First-principles data

At the r2SCAN+rVV10 level, Li₃PmSm₂Te₆ (C2/m, no. 12) shows a VB1–VB2 splitting of 0.04 eV.
At the r2SCAN shifted to the HSE06 gap level, TbPS (Pnma, no. 62) (remark: 4f levels left out) shows a theoretical onset–gap separation (E_onset − E_gap) of 0.56 eV, an E_onset (direct absorption, α = 10/μm) of 2.65 eV, a direct-transition absorption coefficient α(589 nm) of 6.2 per μm and an ideal solar conversion efficiency of a 0.5 micron thick PV cell without phonon-assisted absorption of 23.3 %.
According to r2SCAN, alpha-La₂W₂O₉ has an elastic shear modulus of 42.6 GPa, a Young's modulus E of 112 GPa, a Poisson's ratio of 0.32, a theoretical density of 7.47 g/cm^3, a bulk modulus (K) of 95.0 GPa and an A^U of 0.97.
At the r2SCAN level, ZnIn₈Bi₂ (Immm, no. 71) shows a mean Bader effective charge QB of Zn of -0.08 e, a mean Bader effective charge QB of In of 0.10 e and a mean Bader effective charge QB of Bi of -0.36 e.